Zn2Ga3AlO8 in R-3m, neutral Al-on-Zn antisite, 28-atom cell | PBEsol | mean outward shift of the defect site's first shell of neighbours: -0.120 Å | largest shift of a host atom: 0.132 Å
monoclinic GeSiN₂O in Cm, neutral vacancy on the O sublattice (next to 2 Ge), 30-atom cell | LDA | mean outward shift of the defect site's first shell of neighbours: -0.271 Å | largest shift of a host atom: 0.306 Å
monoclinic NbTi₃O₈ in P2/m, neutral vacancy on the O sublattice (site 2 of 4), 24-atom cell | PBEsol | mean outward shift of the defect site's first shell of neighbours: 0.257 Å | largest shift of a host atom: 0.349 Å
trigonal Sc₆In₂GaN₉ in P3̄1m, neutral vacancy on the N sublattice (site 1 of 3), 36-atom cell | PBE | mean outward shift of the defect site's first shell of neighbours: 0.054 Å | largest shift of a host atom: 0.221 Å
tetragonal BaCuGaP₂ in I4̄m2, neutral vacancy on the Ga sublattice, 25-atom cell | PBEsol | mean outward shift of the defect site's first shell of neighbours: -0.058 Å | largest shift of a host atom: 0.108 Å
rhombohedral LuScSbBi in R3m, neutral vacancy on the Lu sublattice, 28-atom cell | PBE | mean outward shift of the defect site's first shell of neighbours: -0.064 Å | largest shift of a host atom: 0.105 Å
MgCdZnO3 in Imm2, neutral Cd vacancy, 30-atom cell | PBEsol | mean outward shift of the defect site's first shell of neighbours: 0.102 Å | largest shift of a host atom: 0.129 Å
TaNb2MoAl12 in Pmmm, neutral Mo-on-Nb antisite, 32-atom cell | r2SCAN | mean outward shift of the defect site's first shell of neighbours: -0.010 Å | largest shift of a host atom: 0.025 Å
Hf2Ti4C3N3 in C2, neutral C vacancy (site 2 of 3), 36-atom cell | r2SCAN | mean outward shift of the defect site's first shell of neighbours: 0.109 Å | largest shift of a host atom: 0.140 Å
triclinic RbAuIBr₂ in P1̄, neutral vacancy on the Br sublattice (4-fold site), 30-atom cell | r2SCAN | mean outward shift of the defect site's first shell of neighbours: 0.231 Å | largest shift of a host atom: 3.308 Å
3R graphite (carbon), neutral vacancy, under -0.75% of biaxial strain in the (0001) plane, 32-atom cell | rev-vdW-DF2 | mean outward shift of the defect site's first shell of neighbours: 0.001 Å | largest shift of a host atom: 0.035 Å
Zr2S3Te in P3m1, neutral Zr vacancy (3-fold site), 24-atom cell | PBE+D3(BJ) | mean outward shift of the defect site's first shell of neighbours: -0.131 Å